First-principles data

clean Ir(111), surface Ir atom (bonded to 9 Ir, and to O of the adsorbate; 0.1 Å above the adsorbate-free surface's top heavy atom; one of 4 alike) beside the adsorbed product of the step O2 → O* + O* (O2 dissociates at its O-O bond), coverage = 0.98/nm2
functional: r²SCAN+rVV10
remark: the product may have lower forms
min. Ir-Ir bond distance: 2.65 Å
largest bond length d(Ir–Ir): 2.82 Å
d(Ir–O_ads): 2.03 Å